| crystal | space group | functional | computed least direct gap [eV] | computed band gap with spin-orbit coupling [eV] | computed least direct gap with spin-orbit coupling [eV] |
|---|---|---|---|---|---|
| Fr3P2Cl9 | #164 | hybrid DFT (HSE06) | 2.91 | 2.86 | 2.91 |
| RbPt2O3 | #166 | hybrid DFT (HSE06) | 2.50 | 1.84 | 2.44 |